Simulation summary

compound & symmetry & functional & cell length a [Å] \\
\hline
Nb3Mo5 & Im-3m & r2SCAN & 6.401 \\